Computed values

At the PBEsol level, the (100) Ti4MoIr3 surface in I4/mmm, #139 (6.6 Å slab) shows a surface energy of 2.56 J/m².
At the PBEsol level, the (001) AlSiP3 surface in Pnma, #62 (12.1 Å slab) shows a surface energy of 0.80 J/m².
According to r²SCAN+D3(BJ)-ATM, the (311) MoO2 surface in Fm-3m, #225 (8.9 Å slab) has a surface energy of 2.31 J/m².
At the PBEsol level, the (10-10) surface of FeCo3Ni8 in P-31m (3.7 Å film) shows a surface energy of 2.80 J/m².